[r2SCAN] C15 MgCu2, structure optimized with r2SCAN: resistivity–mean free path product, constant-λ approximation = 8.01 ×10⁻¹⁶ Ω m²
[transition-state theory on rev-vdW-DF2//r2SCAN+rVV10] clean Mo(110), trimethylgallium adsorbed, 1.12 nm² slab cell, gas phase at 10 Pa (remark: this method missed its lab check on desorption; a lower, reacted state exists): log10 of the equilibrium fractional coverage by the intact molecule at 250 °C, ignoring reactions = -0.1